First-principles data

| crystal | space group | case | functional | remark | result |
|---|---|---|---|---|---|
| clean (110) facet of W | - | reaction Hf(NMe2)4 → Hf(NMe2)3* + NMe2* (Hf(NMe2)4 = tetrakis(dimethylamido)hafnium) at a full inhibitor layer of methoxytrimethylsilane (bound by SiMe3(OMe) → SiC4H11O* + ½ H2; 2.7 per nm²), 1.48 nm² cell | r2SCAN+rVV10 | the inhibitors move aside, over an unknown barrier | r‡(Hf–N) for the reacting atoms 2.96 Å; r‡(N–W) for the reacting atoms 2.25 Å |
| carbon ad-atom on a free-standing InSe sheet one layer thick | - | - | r2SCAN+rVV10 | the same atoms are lower as another defect; not checked against measurements | formation energy when neutral (from graphite) 5.71 eV |
| dissociation of adsorbed AlCl2F into adsorbed AlCl2 and F on the Al/Ni-terminated NiAl(110) surface | - | - | harmonic transition-state theory on optB88-vdW//rev-vdW-DF2 | the same calculation in rev-vdW-DF2 missed its lab check on barriers | log10(k$_{1}$/s⁻¹), forward step, T = 200 °C 6.1; log10(k$_{1}$/s⁻¹), forward step, T = 300 °C 7.4; log10(k$_{1}$/s⁻¹), forward step, T = 400 °C 8.3; log10(k$_{rev}$/s⁻¹) at 300 °C, per site at unit coverages 11.9; common logarithm of the reaction probability per molecule striking the surface from the gas at 300 °C 0.0 |
| interstitial O in amorphous In-Ga-Zn oxide (In:Ga:Zn = 1:2:1) | - | Fermi level at the conduction band minimum, against ½O2 | HSE06 (relaxed in HSE06) | a learned potential made the glass; not checked against measurements, and a related check on crystals missed | formation energy standard deviation among defect sites, charge 0 0.22 eV; formation energy standard deviation among defect sites, charge -1 0.31 eV; formation energy standard deviation among defect sites, charge -2 0.37 eV |
| InGaZnO$_{4}$ in a low-density amorphous state at 5.53 g/cm³ | - | Ga atom (bonded to 4 O; 3.93 Å from the defect) at an O vacancy holding one H (charge -1; as H on metal; the missing O was bonded to 1 In, 1 Ga and 1 Zn; nearest metals Ga at 1.8 Å, Zn at 1.9 Å, In at 2.6 Å, Ga at 2.8 Å and Ga at 3.4 Å) | DFT (r2SCAN) | such values missed their lab check; a learned potential made the glass; metals trap two of the electrons, and in HSE06 such forms are almost never as stable as charge +1 | C_Q(⁷¹Ga) 17.5 MHz; EFG tensor asymmetry 0.25 |
| LuIrSi | Pnma | r2SCAN structure, axes b < a < c | r2SCAN with spin–orbit coupling | - | specific Sharvin conductance, (001) plane 0.210 ×10¹⁵ S/m²; specific Sharvin conductance, (100) plane 0.166 ×10¹⁵ S/m²; specific Sharvin conductance, (010) plane 0.245 ×10¹⁵ S/m²; specific Sharvin conductance, (110) plane 0.228 ×10¹⁵ S/m²; specific Sharvin conductance, (101) plane 0.199 ×10¹⁵ S/m²; specific Sharvin conductance, (011) plane 0.248 ×10¹⁵ S/m² |
| single Sb atom on freestanding pristine monolayer 1H-MoTe$_{2}$ | - | where it lands | r2SCAN+rVV10 | this method missed its lab check | perpendicular distance from the mid-plane of the sheet 4.40 Å |
| RP-structured Ca$_{4}$Ti$_{3}$O$_{10}$ | - | stress-free, space group P21/c, the ideal Ruddlesden-Popper cell's axes a ≤ b | PBEsol on r2SCAN+rVV10 geometries | this method missed its lab check; the Ruddlesden-Popper cell can't hold tilts that may lower it | optical dielectric constant along the a axis 5.71; high-frequency relative permittivity ε$_{∞}$ in the b direction 5.71; ε$_{∞}$ (E ∥ c) 5.51 |
| gas-phase reaction POCl3 + NH3 → POCl2(NH2) + HCl | - | - | r2SCAN-D4//PBE0-D3(BJ) | not checked against measurements | reaction enthalpy ΔH$_{r}$ at T = 298 K -21.4 kJ/mol |
| fragmentation of adsorbed Al(CH$_{3}$)$_{3}$I into Al(CH$_{3}$)$_{2}$I and CH$_{3}$ adspecies on Al-terminated Al$_{3}$Ti(110) | - | - | optB88-vdW//rev-vdW-DF2 | the same calculation in rev-vdW-DF2 missed its lab check; only an estimate, as no saddle converged | activation energy (E$_{a}$) relative to the adsorbed reactant state 0.36 eV |
| rearranged model of OH-containing a-Al$_{2}$O$_{3}$ with HF adsorbed at an areal density of 0.9 nm⁻² | - | 1.11 nm² cell | r2SCAN+rVV10 | a rebuilt layer, which a real surface needn't reach; one patch of a glass that a learned potential made | ⟨q$_{Bader}$⟩, added F, CN_Al = 1 -0.89 e; d(F-Al), mean for added F bonded to 1 Al 1.658 Å |
| V_O with 2 added H near the a-SiO$_{2}$/a-InGaZnO$_{4}$ interface | - | 0.8 Å into the amorphous InGaZnO4 from interface 1 | HISS | one site in one model; a lower structure may be missing; the passivant doesn't stay bonded at the defect; not checked against measurements | binding energy of 2 H relative to free atoms (positive = bound), in charge state +2 before and after 5.63 eV; binding energy against dissociation into 2 free H atoms (positive = bound), at E$_{F}$ = E$_{C}$ of amorphous InGaZnO$_{4}$ 5.63 eV |